Calculated properties

PET-OMAD-S (machine-learned potential) gives a MgHf$_3$N(110) slab in Cmcm, #63 (6.3 Å slab) a γ$_{surf}$ of 1.93 J/m^2. r2SCAN+SOC predicts that a Ta$_8$Au(110) slab in I4/mmm, #139 (13.6 Å slab) (remark: doubtful: it includes the strain energy of another functional's geometry) has a γ$_{surf}$ of 3.02 J/m^2. GGA-PBEsol gives an ordered LaAgSi$_{0.5}$Sn$_{0.5}$(11-20) slab in P3m1, #156 (7.0 Å slab) a γ$_{surf}$ of 1.18 J/m^2. r²SCAN gives an ordered TiTa$_{0.5}$Nb$_{0.5}$C$_2$(110) slab in P4mm, #99 (8.8 Å slab) a γ$_{surf}$ of 1.62 J/m^2. SOGGA gives the (100) surface of Cs2TlCl5 in I4mm (19.3 Å film) (remark: doubtful: it includes the strain energy of another functional's geometry) a γ$_{surf}$ of 0.09 J/m^2. r2SCAN+rVV10 predicts that a Mg$_3$ScNi$_4$(110) slab in P4/mmm, #123 (8.7 Å slab) has a γ$_{surf}$ of 1.51 J/m^2. r²SCAN gives the (110) surface of Ru2PtNiAl4 in P4/mmm (4.3 Å film) a γ$_{surf}$ of 2.17 J/m^2. GGA-PBEsol predicts that an ordered Rb$_{0.5}$Na$_{0.5}$PbAs(11-20) slab in P3m1, #156 (8.5 Å slab) has a γ$_{surf}$ of 0.40 J/m^2.